DFT results

## tetragonal As1 Lu2 O2 Sb1 Zn2 (P4mm, No. 99)
DFT (r2SCAN) results
enthalpy of formation: -1.87 eV atom⁻¹